Simulation summary

r2SCAN predicts that monoclinic Sc2ZrPdPt2 (space group No. 15) ((001) plane strained biaxially by -1%) has a distance from Zr to its farthest first-shell neighbor of 2.792 Å and a strain along the (001) plane normal of 0.908 %. HSE06 gives orthorhombic ZrSnO4 (space group No. 65) (pressure: 2 GPa) a distance from Zr to its farthest first-shell neighbor of 2.100 Å and a volume change of -0.930 %. r2SCAN predicts that Ir6Zn3ZrAl2 (space group Immm) (+1.5% biaxial strain in the (100) plane) has a distance from Zr to its farthest first-shell neighbor of 3.101 Å and a strain along the (100) plane normal of -1.228 %. r²SCAN+D3(BJ) predicts that monoclinic ZrSe2I2 (space group No. 12) ((001) plane strained biaxially by +1%) has a distance from Zr to its farthest first-shell neighbor of 3.067 Å and a strain along the (001) plane normal of -0.495 %. r²SCAN+D3(BJ) gives monoclinic HfZrSnS6 (space group No. 8) ((001) plane strained biaxially by +2%) a distance from Zr to its farthest first-shell neighbor of 2.676 Å and a strain along the (001) plane normal of -1.227 %. HSE06+D3 gives monoclinic ZrSe2Br2 (space group No. 12) ((001) plane strained biaxially by -1.2%) a distance from Zr to its farthest first-shell neighbor of 2.801 Å and a strain along the (001) plane normal of 0.699 %. r2SCAN gives LT-zirconium molybdate (under uniaxial strain of +2% in the [010] direction) a distance from Zr to its farthest first-shell neighbor of 2.113 Å and an average strain perpendicular to the loading direction of -0.495 %. r2SCAN gives ZrCoZn (space group Cmcm) (-0.8% uniaxial strain along [001]) a distance from Zr to its farthest first-shell neighbor of 3.312 Å and an average strain perpendicular to the loading direction of 0.261 %. r2SCAN gives monoclinic BaZrAsPO8 (space group No. 8) ((001) plane strained biaxially by -2.4%) a distance from Zr to its farthest first-shell neighbor of 2.102 Å and a strain along the (001) plane normal of 1.631 %. r2SCAN gives orthorhombic Zr4RuCu (space group No. 65) ((100) plane strained biaxially by +0.5%) a distance from Zr to its farthest first-shell neighbor of 3.305 Å and a strain along the (100) plane normal of -0.490 %. r2SCAN predicts that orthorhombic ZrIrCu (space group No. 63) has a distance from Zr to its farthest first-shell neighbor of 3.374 Å. HSE06+D3 predicts that ZrS3 (space group P21/m) (+2% uniaxial strain along [100]) has a distance from Zr to its farthest first-shell neighbor of 2.753 Å and an average strain perpendicular to the loading direction of -0.244 %. HSE06+D3 predicts that monoclinic HfZrS4 (space group No. 10) (under uniaxial strain of -1% in the [010] direction) has a distance from Zr to its farthest first-shell neighbor of 2.559 Å and an average strain perpendicular to the loading direction of 0.181 %. r²SCAN+D3(BJ) predicts that monoclinic ZrTiTe4 (space group No. 10) (under uniaxial strain of -2% in the [001] direction) has a distance from Zr to its farthest first-shell neighbor of 2.878 Å and an average strain perpendicular to the loading direction of 0.440 %. r2SCAN gives ZrNi5 (space group Cmmm) (+0.8% uniaxial strain along [010]) a distance from Zr to its farthest first-shell neighbor of 2.638 Å and an average strain perpendicular to the loading direction of -0.309 %. r2SCAN gives orthorhombic HfZrPt2Ga4 (space group No. 38) (pressure: 16 GPa) a distance from Zr to its farthest first-shell neighbor of 3.457 Å and a volume change of -8.066 %. r2SCAN predicts that HfZr4 (space group Immm) has a distance from Zr to its farthest first-shell neighbor of 3.314 Å. r²SCAN+D3(BJ) gives Zr2SSe2Te (space group Cm) (-0.5% uniaxial strain along [010]) a distance from Zr to its farthest first-shell neighbor of 2.902 Å and an average strain perpendicular to the loading direction of 0.086 %.